Computed values

Formula	Space group	Case	Method	Result	measured
Fe2VN3	P3m1	point defect C_i^×, 24-atom supercell, referenced to the pure elements	MACE-MPA-0 (machine-learned potential)	E_f 1.78 eV	-
zincblende ZnS(110) surface	F-43m	9.5 Å slab	RPBE	computed energy band gap 2.61 eV	bulk ZnS (cubic, F-43m): band gap 3.8 eV (single crystal)
As	Cmce	-	r2SCAN+D3(BJ)	density of electronic states g(E) within roughly 0.2 eV on either side of the Fermi level 0.013 states/eV per atom	-
SnBi	Cmce	-	GGA-PBEsol	computed energy band gap 0.00 eV	-